Within r2SCAN, Pd substituting for Al in MgAl₂O₄ spinel is found to have a shortest Pd–O bond length, q = +1 of 2.00 Å, a displacement of Pd from the lattice site in charge state +1 of 0.01 Å, a shortest Pd–O bond length, q = 0 of 2.03 Å, a displacement of Pd from the lattice site in charge state 0 of 0.00 Å, a shortest Pd–O bond length, q = -2 of 2.21 Å and a displacement of Pd from the lattice site in charge state -2 of 0.00 Å.

Interstitial Pd in ZrSiO₄ (space group I4₁/amd, no. 141) was studied in r2SCAN (remark: this charge state isn't settled), where its shortest Pd–O bond length, q = +2 equals 1.96 Å.

Within DD-RSH-CAM, interstitial Pd in HfZrO₄ (space group P-1, no. 2) (chemically ordered alloy) is found to have a shortest Pd–O bond length, q = -3 of 2.16 Å.